Computed values

formula  case  method  remark  result
vacancy-compensated Ca-doped Hf₀.₂₅Zr₀.₇₅O₂ (monoclinic, P21/c) with 6.25% Ca on cation sites and 3.12% vacancies on O sites  no applied stress, one SQS realization with cell contents Zr₂₃Hf₇Ca₂O₆₂  HSE  not checked against measurements  shortest edge of the pseudocubic cell 5.157 Å; middle edge of the pseudocubic cell 5.214 Å; longest edge of the pseudocubic cell 5.325 Å
amorphous gallium-zinc oxide (5:1 Ga:Zn)  O atom (bonded to 3 Ga; 2.86 Å from the defect) at interstitial H (charge -1; as H on metal; nearest metals Zn at 1.6 Å, Ga at 1.7 Å, Ga at 3.0 Å, Ga at 3.1 Å and Ga at 3.6 Å)  r²SCAN  not checked against measurements; a learned potential made the glass; usually not the lowest form at this charge; without the cell's charged background, about 0.2 eV higher per unit of positive charge; with the core hole its sign may differ  initial-state O 1s binding-energy shift (relative to its element's mean in the defect-free film) 0.70 eV; initial-state O 1s binding-energy shift (relative to the same atom without the defect) 0.02 eV